We ran r²SCAN on CsPdAlF6 (Pnma) and found that its electrons per atom (filled shells, F 2p) is 5.7 and its band centre from the valence band top (filled shells, F 2p) is -4.17 eV.
When BaLaMnO4 (Pnma) is calculated with r2SCAN+U, the electrons per atom (filled shells, Ba 5p) is 5.9, the band centre from the valence band top (filled shells, Ba 5p) is -11.53 eV, the electrons per atom (filled shells, La 5d) is 1.2, the band centre from the valence band top (filled shells, La 5d) is -3.10 eV, the electrons per atom (filled shells, La 4f) is 0.2 and the band centre from the valence band top (filled shells, La 4f) is -2.14 eV.
We ran r²SCAN on PuRu3C (Pm-3m) and found that its electrons per atom (filled shells, Pu 6d) is 2.6, its band centre from the Fermi level (filled shells, Pu 6d) is -3.10 eV, its electrons per atom (filled shells, Pu 5f) is 5.1, its band centre from the Fermi level (filled shells, Pu 5f) is -1.51 eV, its electrons per atom (filled shells, Ru 4d) is 7.0 and its band centre from the Fermi level (filled shells, Ru 4d) is -2.73 eV.
We ran r²SCAN on Ra₂ScOsO₆ (radium scandium osmium oxide) (Fm3̄m, cubic) and found that its electrons per atom (filled shells, Sc 3d) is 1.3, its band centre from the valence band top (filled shells, Sc 3d) is -3.94 eV, its electrons per atom (filled shells, Os 5d) is 5.3, its band centre from the valence band top (filled shells, Os 5d) is -4.42 eV, its electrons per atom (filled shells, O 2p) is 5.1 and its band centre from the valence band top (filled shells, O 2p) is -3.43 eV.